In the lab, Rh (Fm-3m) shows a = 3.8 Å (fcc, 298 K). fcc rhodium was studied in RPBE, where its cell length a equals 3.853 angstrom.